DFT results

NaGaHfBr₆ (space group P3̄1c, no. 163) / r2SCAN+rVV10 / ΔHf -1.38 eV per atom
Ni₄PdPt₄ (space group I4/mmm, no. 139) / r2SCAN meta-GGA / ΔHf -0.06 eV per atom
C₁₀H₆N₂O₄S₂ (space group P2₁/c, no. 14) / r2SCAN+rVV10 / ΔHf -0.26 eV per atom
HfCoPtZn (space group F4̄3m, no. 216) / r2SCAN meta-GGA / ΔHf -0.65 eV per atom
Sc₄RhPt₂Zn (space group R3̄m, no. 166) / r2SCAN meta-GGA / ΔHf -1.04 eV per atom
MgIrCuGa (space group F4̄3m, no. 216) / r2SCAN meta-GGA / ΔHf -0.32 eV per atom
Fe₆BP₂ (space group P6̄2m, no. 189) / r2SCAN meta-GGA / ΔHf -0.27 eV per atom
VRu₃Ir (space group P2₁/m, no. 11) / r2SCAN meta-GGA / ΔHf -0.17 eV per atom
CuMnSeS (space group R3m, no. 160) / r2SCAN meta-GGA / ΔHf -0.62 eV per atom
Nb₅W (space group Cmmm, no. 65) / r2SCAN meta-GGA / ΔHf -0.01 eV per atom
Y₃NiPd₂In₃ (space group P6̄2m, no. 189) / r2SCAN meta-GGA / ΔHf -0.80 eV per atom
FeCoAs₆ (space group C2/m, no. 12) / r2SCAN meta-GGA / ΔHf -0.18 eV per atom